LDA gives TiMoFe2 (P4/mmm) an electronic density of states near the Fermi level (within about 0.2 eV) of 1.009 states/eV per atom, an average Fermi velocity of 2.699 10⁵ m/s, an electron spin polarization in an energy window around EF of 37.45 % and a maximum local spin moment of 0.951 μB.
r2SCAN predicts that the (110) surface of PtAgCu2 (Pmm2) (4.4 Å film) (remark: doubtful) has an electronic density of states near the Fermi level (within about 0.2 eV) of 0.463 states/eV per atom.
PBEsol gives the (001) surface of PdNiGe (P4/nmm) (6.3 Å film) an electronic density of states near the Fermi level (within about 0.2 eV) of 0.133 states/eV per atom.
revPBE gives a slab model of the (10-10) surface of PtSb (~11 Å thick, outermost Sb replaced by Sn) an electronic density of states near the Fermi level (within about 0.2 eV) of 0.485 states/eV per atom.
PBE+D3 gives the (0001) face of ordered Sn0.5Ge0.5 (R-3m) (14.1 Å film with H-terminated surfaces) (remark: doubtful) an electronic density of states near the Fermi level (within about 0.2 eV) of 0.023 states/eV per atom.
PBE gives the (110) face of MnCoPdNi (Pmm2) (4.2 Å slab) an electronic density of states near the Fermi level (within about 0.2 eV) of 1.061 states/eV per atom, an electron spin polarization in an energy window around EF of -65.45 % and a maximum local spin moment of 3.919 μB.
r2SCAN+D3(BJ)-ATM predicts that a two-dimensional crystal of TiGePTe2 (R3m) (1 monolayer) has an electronic density of states near the Fermi level (within about 0.2 eV) of 0.382 states/eV per atom.
r2SCAN gives the (11-20) surface of CoAgCu2 (P-6m2) (7.8 Å film) an electronic density of states near the Fermi level (within about 0.2 eV) of 0.460 states/eV per atom, an electron spin polarization in an energy window around EF of -29.88 % and a maximum local spin moment of 2.017 μB.
PBE+D3(BJ) predicts that a two-dimensional crystal of ordered W0.5Mo0.5Te2 (Pmn21) (3-layer slab) has an electronic density of states near the Fermi level (within about 0.2 eV) of 0.251 states/eV per atom.
PBE predicts that the (111) face of CaF2-type NiSi2 (9.3 Å slab) has an electronic density of states near the Fermi level (within about 0.2 eV) of 0.347 states/eV per atom.
PBEsol predicts that a slab model of the (10-10) surface of Ag (approximately 10 Å thick) has an electronic density of states near the Fermi level (within about 0.2 eV) of 0.292 states/eV per atom.
r2SCAN gives WRuO4 (Cmmm) an electronic density of states near the Fermi level (within about 0.2 eV) of 0.379 states/eV per atom.
PBEsol predicts that a slab model of the (001) surface of In (~9 Å thick, outermost In replaced by Ga) (remark: doubtful) has an electronic density of states near the Fermi level (within about 0.2 eV) of 0.387 states/eV per atom.
PBEsol predicts that the (11-20) surface of WCo (P-6m2) (8.1 Å film) has an electronic density of states near the Fermi level (within about 0.2 eV) of 1.173 states/eV per atom, an electron spin polarization in an energy window around EF of -16.82 % and a maximum local spin moment of 0.761 μB.
r2SCAN gives TaNiSi2 (Pmn21) an electronic density of states near the Fermi level (within about 0.2 eV) of 0.469 states/eV per atom.
PBEsol+SOC gives the (11-20) face of SnCSi6 (R3m) (7.5 Å slab) an electronic density of states near the Fermi level (within about 0.2 eV) of 0.210 states/eV per atom.
r2SCAN predicts that the (010) face of TiVO4 (Cmmm) (12.9 Å slab) has an electronic density of states near the Fermi level (within about 0.2 eV) of 0.318 states/eV per atom, an electron spin polarization in an energy window around EF of 100 % and a maximum local spin moment of 0.888 μB.
r2SCAN gives the (0001) surface of Li3Al2 (R-3m) (14.1 Å film) an electronic density of states near the Fermi level (within about 0.2 eV) of 0.444 states/eV per atom.
PBEsol gives a slab model of the (101) surface of CoSn2 (~8 Å thick, outermost Sn replaced by Si) an electronic density of states near the Fermi level (within about 0.2 eV) of 0.723 states/eV per atom.
PBEsol gives a slab model of the (111) surface of Zr3Al (approximately 8 Å thick) an electronic density of states near the Fermi level (within about 0.2 eV) of 1.783 states/eV per atom.
AM05 gives MnVP2 (Pmn21) an electronic density of states near the Fermi level (within about 0.2 eV) of 0.751 states/eV per atom.
PBE gives a (110) film of Zr2PtCu (about 9 Å thick, with Li for the outermost Cu) an electronic density of states near the Fermi level (within about 0.2 eV) of 1.252 states/eV per atom.
LDA predicts that the (110) face of TiRuNiAl (P4mm) (4.3 Å slab) has an electronic density of states near the Fermi level (within about 0.2 eV) of 0.755 states/eV per atom.
r2SCAN+rVV10 predicts that the (10-10) face of TaGeC2 (P63mc) (8.4 Å slab) has an electronic density of states near the Fermi level (within about 0.2 eV) of 0.275 states/eV per atom.
PBE gives the (110) surface of ZrTi2N3 (I4/mmm) (8.8 Å film) an electronic density of states near the Fermi level (within about 0.2 eV) of 0.519 states/eV per atom.
LDA predicts that the (111) face of antifluorite Ir2P (6.5 Å slab) has an electronic density of states near the Fermi level (within about 0.2 eV) of 0.568 states/eV per atom.
PBE predicts that the (010) surface of MnP-type ZrTe (Pnma) (3.8 Å film) has an electronic density of states near the Fermi level (within about 0.2 eV) of 1.163 states/eV per atom.
PBE+D3(BJ) gives a two-dimensional crystal of VTaTe4 (P2/m) (2-layer slab) an electronic density of states near the Fermi level (within about 0.2 eV) of 0.534 states/eV per atom, an electron spin polarization in an energy window around EF of 10.82 % and a maximum local spin moment of 1.270 μB.
PBEsol gives MgSb2 (P21/m) an electronic density of states near the Fermi level (within about 0.2 eV) of 0.330 states/eV per atom, a Voigt–Reuss–Hill shear modulus of 16.93 GPa and a Young's modulus (Voigt–Reuss–Hill average) of 44.56 GPa.
RPBE gives ordered InP0.5Sb0.5 (P3m1) an electronic density of states near the Fermi level (within about 0.2 eV) of 0.045 states/eV per atom.
optB88-vdW gives the (100) face of monoclinic WP2 (14.9 Å slab) an electronic density of states near the Fermi level (within about 0.2 eV) of 0.447 states/eV per atom.
rev-vdW-DF2 gives the (001) face of ordered Hf0.5Ti0.5N (Pmmn) (12.5 Å slab) an electronic density of states near the Fermi level (within about 0.2 eV) of 0.524 states/eV per atom.